According to rev-vdW-DF2, AlH(CH3)F adsorbed on Al/Ir-terminated IrAl(110) (remark: a bond is so stretched that an adsorbate may be little more than its pieces) has a shortest bond from adsorbate Al to surface Ir of 2.48 Å, a shortest bond from adsorbate Al to surface Al of 2.75 Å, a shortest bond from adsorbate F to surface Al of 1.91 Å, a shortest bond from adsorbate H to surface Ir of 1.64 Å, a Al-C bond length within the adsorbate of 1.95 Å and a C-H bond length within the adsorbate of 1.10 Å.